{"formula": "bare Co(0001)", "case": "Cl atom (bonded to 3 Co of the surface; one of 4 alike) of reacted GeCl4 (split into Ge (on Co) and 4 × Cl (on Co)), coverage 1.19 per nm²", "xc": "r2SCAN on r2SCAN+rVV10 geometries", "remark": "other products may be lower", "net Bader charge of the chlorine atom in the ground state [e]": -0.54, "Bader charge of Cl with the core hole (hole charge included) [e]": -0.04, "extra electrons in the adsorbate's Bader volumes with the core hole relative to the ground state (overestimate of charge transfer)": 0.61, "highest minus lowest initial-state Cl 2p3/2 core-level shift (CLS) among like atoms [eV]": 0.06}
{"formula": "bare monoclinic HfO2(001)", "case": "Cl atom (bonded to Zr) of intact adsorbed ZrCl4, coverage 0.95 per nm²", "xc": "r2SCAN on r2SCAN+rVV10 geometries", "remark": "the surface is metastable, as it has a lower form; partly dissociated, with a bond stretched by over 18%; a bond of the surface opens", "net Bader charge of the chlorine atom in the ground state [e]": -0.62, "Bader charge of Cl with the core hole (hole charge included) [e]": 0.09, "extra electrons in the adsorbate's Bader volumes with the core hole relative to the ground state (overestimate of charge transfer)": 0.27}
{"formula": "clean NiSi(010) surface (indexed in Pnma with b as the shortest axis)", "case": "Cl atom (bonded to Si, and to Ni of the surface) of intact adsorbed SiCl2, adsorbed at an areal density of 0.89/nm²", "xc": "r2SCAN on r2SCAN+rVV10 geometries", "remark": "the thin slab distorts; the surface is metastable, as it has a lower form; at best metastable, as a reacted form is lower", "net Bader charge of the chlorine atom in the ground state [e]": -0.71, "Bader charge of Cl with the core hole (hole charge included) [e]": -0.09, "extra electrons in the adsorbate's Bader volumes with the core hole relative to the ground state (overestimate of charge transfer)": 0.80}
{"formula": "pristine Si0.5Ge0.5(100) with buckled dimers in a p(2×2) arrangement", "case": "Cl atom (in Cl3Ti; bonded to Ti) of reacted TiCl4 (split into Cl3Ti (on Ge and Si) and Cl (on Si)), adsorbed at an areal density of 0.82/nm²", "xc": "r2SCAN on r2SCAN+rVV10 geometries", "remark": "one random arrangement of the alloy; other products may be lower", "net Bader charge of the chlorine atom in the ground state [e]": -0.52}
{"formula": "clean diamond(100) in the symmetric-dimer (2×1) structure", "case": "Cl atom (in C2H6ClSi; bonded to Si) of reacted SiMe3Cl (split into C2H6ClSi (on C) and CH3 (on C)), adsorbed at an areal density of 0.99/nm²", "xc": "r2SCAN on r2SCAN+rVV10 geometries", "remark": "other products may be lower", "net Bader charge of the chlorine atom in the ground state [e]": -0.75, "Bader charge of Cl with the core hole (hole charge included) [e]": -0.01, "extra electrons in the adsorbate's Bader volumes with the core hole relative to the ground state (overestimate of charge transfer)": 0.19}
{"formula": "clean hexagonal La2O3(0001)", "case": "Cl atom (bonded to Mo, and to La of the surface) of intact adsorbed MoO2Cl2, adsorbed at an areal density of 0.83/nm²", "xc": "r2SCAN on r2SCAN+rVV10 geometries", "remark": "a little less sure, as it converged slowly", "Bader charge of Cl with the core hole (hole charge included) [e]": 0.05, "extra electrons in the adsorbate's Bader volumes with the core hole relative to the ground state (overestimate of charge transfer)": 0.17}
{"formula": "silanol-terminated SiO2 (α-cristobalite, (101) face) with 4.9 single ≡Si–OH sites per nm²", "case": "Cl atom (in ClCrO2; bonded to Cr) of the adsorbed product of the step O-H* + CrO2Cl2 → O-CrO2Cl* + HCl, adsorbed at an areal density of 0.61/nm²", "xc": "r2SCAN on r2SCAN+rVV10 geometries", "remark": "the product may have lower forms; less sure, as electrons probably drifted into a level that the hole pulls down", "Bader charge of Cl with the core hole (hole charge included) [e]": 0.18, "extra electrons in the adsorbate's Bader volumes with the core hole relative to the ground state (overestimate of charge transfer)": 0.25}
{"formula": "excess chlorine atom in a-Ir45Ta55", "case": "in one cell, at the most stable site, with nearby atoms Ta 2.47, Ta 2.53, Ta 2.55, Ir 2.65, Ta 2.70 Å away", "xc": "r2SCAN", "remark": "a most stable site has a host atom moved to another place, and a lower one may have been missed; a learned potential made the glass", "Cl net atomic charge (Bader partitioning) [e]": -0.80, "approximate partial molar volume of chlorine (per atom) [Å3]": 17.5, "maximum host-atom displacement (Ir atom) [Å]": 2.58}
{"formula": "Ta2C", "sg": "P-3m1", "case": "Cl trapped at a vacancy of C, Cl next to 6 Ta", "xc": "r2SCAN", "partial charge on chlorine from Bader analysis [e]": -1.17, "V_Bader(Cl) [Å3]": 14.2}
{"formula": "clean (10-10) surface of wurtzite ZnO", "case": "Cl atom (in Cl3Si; bonded to Si; one of 2 alike) of the adsorbed product of the step SiCl3* → SiCl2* + Cl* (earlier: Si2Cl6 dissociates at its bond to SiCl3; SiCl3 = trichlorosilyl), adsorbed at an areal density of 0.75/nm²", "xc": "r2SCAN on r2SCAN+rVV10 geometries", "remark": "the product may have lower forms", "net Bader charge of the chlorine atom in the ground state [e]": -0.74, "Bader charge of Cl with the core hole (hole charge included) [e]": 0.01, "extra electrons in the adsorbate's Bader volumes with the core hole relative to the ground state (overestimate of charge transfer)": 0.29}
{"formula": "WN", "sg": "Pm-3m", "case": "Cl bound to the W vacancy, Cl with 3 W and 7 N neighbors, host N shifted to off-lattice positions", "xc": "r2SCAN", "partial charge on chlorine from Bader analysis [e]": -0.63, "V_Bader(Cl) [Å3]": 16.5}
{"formula": "bare (110) face of InP", "case": "Cl atom (bonded to Mo; Cl-Mo 2.28 Å) of intact adsorbed MoO2Cl2, adsorbed at an areal density of 0.68/nm²", "xc": "r2SCAN on r2SCAN+rVV10 geometries", "remark": "less sure, as electrons probably drifted into a level that the hole pulls down", "Bader charge of Cl with the core hole (hole charge included) [e]": 0.11, "extra electrons in the adsorbate's Bader volumes with the core hole relative to the ground state (overestimate of charge transfer)": 0.47}
{"formula": "p(2×2)-O/Ir(111) (0.25 ML, fcc hollow)", "case": "Cl atom (bonded to P; one of 3 alike) of intact adsorbed PCl3, adsorbed at an areal density of 0.98/nm²", "xc": "r2SCAN on r2SCAN+rVV10 geometries", "remark": "at best metastable, as a reacted form is lower", "net Bader charge of the chlorine atom in the ground state [e]": -0.53, "Bader charge of Cl with the core hole (hole charge included) [e]": 0.04, "extra electrons in the adsorbate's Bader volumes with the core hole relative to the ground state (overestimate of charge transfer)": 0.65}
{"formula": "(0001) face of beta-Si3N4 bearing 6.0 NH2 and 6.0 NH species per square nanometre", "case": "Cl atom (in a molecule with no bond to the surface; bonded to Cl) of intact adsorbed Cl2, adsorbed at an areal density of 0.67/nm²", "xc": "r2SCAN on r2SCAN+rVV10 geometries", "net Bader charge of the chlorine atom in the ground state [e]": -0.31}
{"formula": "bare Ti(0001)", "case": "Cl atom (bonded to 3 Ti of the surface) of reacted SiMe3Cl (split into C3H7Si (on Ti), 2 × H (on Ti) and Cl (on Ti)), coverage 0.84 per nm²", "xc": "r2SCAN on r2SCAN+rVV10 geometries", "remark": "other products may be lower", "net Bader charge of the chlorine atom in the ground state [e]": -0.80, "Bader charge of Cl with the core hole (hole charge included) [e]": -0.19, "extra electrons in the adsorbate's Bader volumes with the core hole relative to the ground state (overestimate of charge transfer)": 0.45}
{"formula": "HfB2", "sg": "P6/mmm", "case": "Cl bound to the Hf vacancy, Cl with 4 B and 2 Hf neighbors", "xc": "r2SCAN", "partial charge on chlorine from Bader analysis [e]": -0.66, "V_Bader(Cl) [Å3]": 14.3}